Task: estimate the r2SCAN result for tetragonal Zr3Au2Al (P4/mmm).
Answer: distance between the nearest zirconium and aluminum atoms 2.97 Å and distance between the nearest zirconium and gold atoms 2.98 Å

Q: What does r2SCAN+rVV10 give for trigonal Cs3PdAu2Br9 (P-3m1)?
A: The interband imaginary permittivity ε″ at 0.5 eV is 24, the interband imaginary permittivity ε″ at 0.75 eV is 11, the interband imaginary permittivity ε″ at 1 eV is 8.5, the interband imaginary permittivity ε″ at 1.25 eV is 4.4, the interband imaginary permittivity ε″ at 1.5 eV is 2.8 and the interband imaginary permittivity ε″ at 2 eV is 1.6.

Task: estimate the r2SCAN shifted to the HSE06 gap result for monoclinic NaLiRuO3 (C2/m).
Answer: theoretical onset–gap separation (E_onset − E_gap) 0.06 eV, photon energy hν at the 10 per micron onset of direct absorption 2.23 eV, α_dir(589 nm) 0.00 per μm and theoretical maximum power conversion efficiency of a 0.5 μm thick solar cell from direct absorption 17.4 %

Q: What does r2SCAN+rVV10 give for C3H6ClN3O4 (Cmc21)?
A: The distance between the nearest hydrogen and nitrogen atoms is 1.03 Å, the distance between the nearest carbon and hydrogen atoms is 1.09 Å, the distance between the nearest oxygen and nitrogen atoms is 1.21 Å, the distance between the nearest carbon and nitrogen atoms is 1.51 Å and the distance between the nearest hydrogen and chlorine atoms is 2.03 Å.

Task: estimate the r2SCAN result for rhombohedral Sc4Ru2ZnSn (R-3m).
Answer: partial DOS of Sc 3d states at EF per eV and Sc atom 0.47, partial DOS of Ru 4d states at EF per eV and Ru atom 0.41, partial DOS of Zn 3d states at EF per eV and Zn atom 0.011, partial DOS of Sn 5s states at EF per eV and Sn atom 0.045 and partial DOS of Sn 5p states at EF per eV and Sn atom 0.13

Task: estimate the r2SCAN+rVV10 result for K3Na3MgCl8 (R-3m).
Answer: number of 3p electrons per potassium atom in filled states 6.0, band center ε_3p − E_VBM of occupied K states -10.97 eV, number of 3p electrons per chlorine atom in filled states 5.8 and band center ε_3p − E_VBM of occupied Cl states -0.77 eV

Q: What does r2SCAN give for orthorhombic Hf2Cu2Sn (Cmmm)?
A: The electric field gradient Vzz at Hf is -11.7 ×10²¹ V/m², the asymmetry parameter of the electric field gradient at Hf is 0.50, the modulus of the hafnium nuclear quadrupole coupling e²Qq/h is 950 MHz, the highest-frequency Hf NQR line is 198 MHz, the electric field gradient Vzz at Cu is -4.53 ×10²¹ V/m² and the asymmetry parameter of the electric field gradient at Cu is 0.72.

Q: What does r2SCAN give for tetragonal SrMnFeP2 (I-4m2)?
A: The L* (CIELAB colour) is 70, the CIELAB a* is -1, the colour coordinate b* is 7 and the CIELAB chroma C* is 7.

Task: estimate the r2SCAN result for hexagonal Ta4C2SbAs (P-6m2).
Answer: bare plasma frequency ωpl 4.64 eV, square root of the mean-square Fermi velocity 5.23 ×10⁵ m/s, product of resistivity and mean free path 13.8 ×10⁻¹⁶ Ω m², lowest plasma frequency ωp 4.60 eV, largest principal plasma frequency 4.72 eV and ρ0λ along the best axis 13.8 ×10⁻¹⁶ Ω m²

Task: estimate the r2SCAN result for tetragonal ordered Pd3Sn0.75Ge0.25 (P4/mmm).
Answer: number of 4s electrons per germanium atom in filled states 1.5, EF-referenced center of mass of the occupied Ge 4s partial DOS -8.37 eV, number of 4p electrons per germanium atom in filled states 2.5 and EF-referenced center of mass of the occupied Ge 4p partial DOS -4.27 eV

Q: What does r2SCAN give for monoclinic rubidium lanthanum tungstate (RbLaW2O8) (C2/m)?
A: The hole mass 11° off the bc-plane normal is 2.7 m_0, the mh* (∥ b) is 8.3 m_0 and the hole effective mass at 11 degrees from the crystallographic c direction is 24 m_0.

Q: What does r2SCAN shifted to the HSE06 gap give for monoclinic Tl3AgCr4O14 (C2/c)?
A: The RI (long-wavelength limit) is 2.29, the optical permittivity ε_opt is 5.22, the optical constant n at 589 nm is 2.47, the optical anisotropy Δn in the long-wavelength limit is 0.203, the double refraction for 589 nm light is 0.339 and the Abbe coefficient is 7.0.